Computed values

formula; symmetry; system; theory; remark; result
MnAu2Ga; Fm-3m; uniaxially strained by +2.4% along [110], zero transverse strain; DFT (r2SCAN); -; net moment 1.05 μB/atom
Tl4As3Bi; Amm2; -; DFT-PBEsol; -; bulk modulus 41 GPa
NiCo2GeSi2; P4mm; -; DFT (LDA); -; volume 10.9 Å³/atom
RhPtGe; F-43m; -; PET-OMat-S (machine-learned potential); -; volume 16.3 Å³/atom
SrCa3Au4Sb4; Fmm2; -; PET-OMAD-S (machine-learned potential); -; volume 25.3 Å³/atom
CsCdAs; C2/m; -; DFT-PBEsol; doubtful; static permittivity 14.4
ordered Mg0.5Zn0.5Se; R-3m; -; hybrid DFT (HSE06); -; energy of formation -0.96 eV/atom
CsLaO2; R3m; -; DFT-PBEsol; -; energy of formation -2.65 eV/atom